[r2SCAN] amorphous InGaZnO4 with a low mass density of 5.53 g cm⁻³, O atom (bonded to 2 In, 1 Ga and 1 Zn at 1.83 to 2.59 Å), pristine, quenched model 7 (remark: such values missed their lab check; a learned potential made the glass; the sign means little, as η is near 1): ¹⁷O QCC (C_Q) = -4.02 MHz, asymmetry ηQ of the quadrupole coupling tensor = 0.93